First-principles data

Q: What does HISS give for P incorporated on the O sublattice in baddeleyite-type HfO2 (at the O site with 3 Hf neighbors (average distance 2.08 Å), spin moment 1 μB in the +6 charge state and 0 μB in the +5 charge state, with the +5 charge state in a metastable structure) (remark: it has rearranged away from the named sites; one charge is never the lowest (negative U); an unsure charge correction; one vibration describes it poorly; the host also self-traps holes; such barriers missed their lab check, and real ones can be far lower)?
A: The classical capture barrier from the configuration-coordinate curves (hole capture at charge +5) is 0.06 eV and the Marcus capture barrier (hole capture at charge +5) is 0.03 eV.

Task: estimate the HSE06 hybrid DFT result for a pair made of a missing O atom and a missing Zn atom in InGaZnO4 (space group P2/m) (cations ordered, O site, first shell of 2 Ga + 2 Zn with mean distance 1.99 Å, m_tot = 0 μB at q = +2 and 1 μB at q = +1, metastable (not lowest-energy) state at q = +1) (remark: one charge is never the lowest (negative U); such barriers missed their lab check, and real ones can be far lower).
Answer: classical capture barrier from the configuration-coordinate curves (hole capture at charge +1) 0.46 eV

Task: estimate the DD-r2SCAN result for Hg incorporated on the Zr sublattice in monoclinic ZrO2 (spin magnetic moments of 1 and 0 μB in charge states -3 and -4, respectively) (remark: one charge is never the lowest (negative U); it has rearranged away from the named sites; such barriers missed their lab check, and real ones can be far lower).
Answer: classical capture barrier from the configuration-coordinate curves (electron capture at charge -3) 0.02 eV and Marcus capture barrier (electron capture at charge -3) 0.03 eV

Q: What does HSE06 hybrid DFT give for the Mn interstitial in c-Si (spin magnetic moments of 5 and 4 μB in charge states +2 and +1, respectively) (remark: the carrier changes its orbital on the way; from an extrapolated curve; such barriers missed their lab check, and real ones can be far lower)?
A: The classical capture barrier from the configuration-coordinate curves (electron capture at charge +2) is 1.27 eV.

Task: estimate the r2SCAN meta-GGA result for interstitial Pt in wurtzite GaN (space group P63mc) (net spin 1 μB at charge +1 and 0 μB at charge 0) (remark: from an extrapolated curve; such barriers missed their lab check, and real ones can be far lower).
Answer: classical capture barrier from the configuration-coordinate curves (hole capture at charge 0) 0.02 eV

Q: What does HSE06 hybrid DFT give for Nb incorporated on the Si sublattice in β-Si3N4 (spin magnetic moments of 1 and 2 μB in charge states 0 and -1, respectively) (remark: from an extrapolated curve; such barriers missed their lab check, and real ones can be far lower)?
A: The classical capture barrier from the configuration-coordinate curves (electron capture at charge 0) is 0.37 eV.

Q: What does r2SCAN meta-GGA give for Os incorporated on the Al sublattice in alpha-Al2O3 (space group R-3c) (spin magnetic moments of 2 and 3 μB in charge states +3 and +2, respectively) (remark: one charge would lose its carrier to a band; such barriers missed their lab check, and real ones can be far lower)?
A: The classical capture barrier from the configuration-coordinate curves (hole capture at charge +2) is 0.39 eV.

Q: What does r2SCAN meta-GGA give for Pt incorporated on the Si sublattice in alpha-quartz SiO2 (μ_tot(q = -1) = 1 μB, μ_tot(q = -2) = 0 μB, q = -2 in a metastable atomic configuration) (remark: such barriers missed their lab check, and real ones can be far lower)?
A: The classical capture barrier from the configuration-coordinate curves (electron capture at charge -1) is 0.17 eV and the Marcus capture barrier (electron capture at charge -1) is 0.18 eV.